Computed values

We ran HSE06 with spin-orbit coupling where it matters, over all directions on PtGeIrAsS2 (space group Pca21) and found that its electron band mass is 1.07 m₀.

When the (10-11) facet of BiGaSe2 (bismuth gallium selenide) (space group #166) is calculated with r2SCAN+rVV10 (remark: perhaps lowered by a distortion), the E_surf is 0.36 J/m2.

We ran r2SCAN meta-GGA on the Li-Pd compound Li2Pd3 (space group #194) and found that its mean atomic volume is 13.9 A^3/atom.

We ran a photodiode's simulation (drift-diffusion, with HSE06's gap and AMSET on r2SCAN's bands) on MgInAlGeAs4 (space group #82) (wavelength: 630, thickness: 500, diameter: 5, bias: 0, gap: HSE06, bands: semilocal) and found that its photodiode 3 dB bandwidth is 87.51 GHz, its quantum efficiency at a wavelength of 630 nm is 97 %, its product of 3 dB bandwidth and QE is 85.29 GHz and its J_sat is 12583.2 A/cm².

When BaSr3Ti4O12 (barium strontium titanium oxide) (space group #123) is calculated with BSE on r2SCAN, the O K-edge linear dichroism is 1.31 Mb and the BSE depth of the lowest-energy O K-edge XAS peak below the CBM is 0.2 eV.

We ran Boltzmann equation in r2SCAN+rVV10 on W3Si4O8S6 (space group #189) (temperature: 300) and found that its r²SCAN+rVV10 κ_l,avg at room temperature is 52.8 W/m·K, its average relative linewidth ⟨Γ/ω⟩ at room temperature from the r2SCAN phonon Boltzmann equation is 0.52 % and its relative coherence contribution to the lattice thermal conductivity at room temperature (BTE, r2SCAN) is 1.46 %.

We ran Boltzmann equation in PET-MAD, on a structure that the potential relaxed and DFT didn't on LuCuTeSe (space group #156) (temperature: 300) and found that its mean LTC at room temperature (phonon Boltzmann equation, machine-learned force field) is 3.73 W/m·K, its lattice contribution to the thermal conductivity at room temperature, maximum over all directions (Boltzmann transport, machine-learnt potential) is 4.20 W/m·K, its smallest eigenvalue of κ_lat (ML potential, phonon BTE, T = 300 K) is 2.80 W/m·K, its lattice thermal conductivity anisotropy ratio κ_max/κ_min at room temperature (BTE, machine-learned potential) is 1.50, its average isotopically pure lattice thermal conductivity at room temperature (BTE, machine-learning potential) is 3.74 W/m·K and its MLIP-predicted mean relative line width of the phonon modes at room temperature from the Peierls-Boltzmann equation is 2.52 %.

We ran r2SCANh on ZnGe5As2 (space group #115) and found that its mean atomic volume is 22.6 A^3/atom.

When NaSi3As3 (space group Pbam) is calculated with r2SCAN+rVV10, the D_calc is 3.41 g cm⁻³, the energy above the lowest-energy combination of other phases is -21 meV atom⁻¹ and the energy of cohesion is 3.80 eV/atom.

We ran HSE06 hybrid DFT on Pb4HfTi3O12 (space group R-3m) and found that its mean atomic volume is 13.8 A^3/atom.

We ran r2SCAN meta-GGA on AlGe2Si2As (space group P3m1) (temperature: 300) and found that its c-axis κ_lat at room temperature from first-principles Boltzmann transport (r²SCAN) is 85.10 W/m·K and its relative increase in r²SCAN κ_lat at room temperature on removing phonon-isotope scattering is 23.8 %.

We ran HISS on BC2N (space group R3m) and found that its theoretical HISS band gap is 5.79 eV and its theoretical E_g^dir − E_g (HISS) is 2.36 eV. Experimentally, BC2N (phase not stated) has a band gap of 2.1 eV (indirect, high-resolution EELS).